Calculated properties

niobium cobalt boride (NbCo$_{2}$B$_{2}$) (Cmc2$_{1}$, #36), (0 1 0) surface plane, 19.0-Å-thick slab
functional: BLYP
work function: 3.86 eV

Ru2Si, (010) film, about 8 Å thick
functional: HSE06
work function: 4.82 eV

technetium phosphide (Tc$_{2}$P$_{3}$), thin (100)-oriented layer, ca. 10 Å thick, outermost phosphorus exchanged for arsenic
functional: HSE06
work function: 5.03 eV

U-Pt compound UPt (Cmcm, #63), (0 0 1) surface plane, 7.9-Å-thick slab
functional: r²SCAN
remark: doubtful
work function: 3.63 eV

ordered Hf$_{0.5}$Zr$_{0.5}$NbSn (I4mm, #107), (1 0 0) surface plane, 6.0-Å-thick slab
functional: r²SCAN+SOC
work function: 4.22 eV

Hf5C4N (I4/m), (001) surface, 4.6 Å film
functional: HSE06
work function: 2.61 eV

yttrium cobalt tin germanide (YCo$_{4}$Sn$_{2}$Ge$_{4}$) (I$\bar{4}$2m, #121), (1 0 0) surface plane, 9.8-Å-thick slab
functional: GGA-PBEsol
work function: 4.55 eV

Y2Cu2O5 (C2/m), (100) surface, 11.5 Å film
functional: HSE06
remark: doubtful
work function: 4.92 eV